According to DFT (PBE), InTl2SbS4 (I-42m) has a formation energy of -0.2 eV/atom.

According to SevenNet-0 (machine-learned potential), KNaBi8O12I2 (Immm) has a formation energy of -1.1 eV/atom.

At the MACE-MPA-0+D3(BJ) (machine-learned potential) level, a sheet of Al2TeSe (R3m) (1 layer) shows a formation energy of -0.4 eV/atom.

According to DFT (PBE), In2NAs (Pmn2_1) has a formation energy of 0.1 eV/atom.